Computed values

Crystal	Case	Method	Remark	Result
freestanding (-101)-oriented monoclinic HfO2 (P21/c) thin film with a thickness of 8 cation layers	in-plane cell optimized, areas taken as A0 (as cut), no surface passivation	r2SCAN+rVV10	not checked against measurements	surface energy (mean of both faces) 1.77 J/m2; ΔE vs. bulk monoclinic (P21/c) 478.5 meV per cation; abs. face-to-face vacuum-level offset 0.00 eV
a free-standing (111) film of 5 cation layers cut from polar orthorhombic (Pca21) Hf0.5Zr0.5O2	polar axis c, Hf and Zr in alternate planes, with 4 H2O taken up on each face and 1 × (H⁺ taken off on the positive face and H⁺ added on the negative face) per 45 Å² cell	one-shot HSE06 on r2SCAN+rVV10 orbitals and geometries	not checked against measurements	surface energy (mean of both faces, relative to the crystal and free H2O at 0 K) -0.17 J/m2; ΔE vs. bulk m-phase (P21/c) and free H2O at 0 K 19.1 meV per cation; polymorph energy of the bulk from which the slab was cut, measured from the monoclinic (P21/c) bulk 66.1 meV per cation; ΔE_ads per cell for H2O on the clean film (negative for exothermic adsorption) -8.279 eV